Within GGA-PBE, Ga3Ir2La2Sb3 (space group Cm, No. 8) (biaxially strained by -1% in the (001) plane) is found to have a density of states within about 0.2 eV of the Fermi level of 0.367 states/eV per atom, an energy relative to the unstrained cell of 2.017 meV/atom and a mean in-plane stress, positive in tension of -1.274 GPa.

Within PBEsol+D3(BJ), Cu2O (space group Fm-3m, No. 225) is found to have a density of states within about 0.2 eV of the Fermi level of 0.886 states/eV per atom and a mean Fermi velocity of 1.280 10⁵ m/s.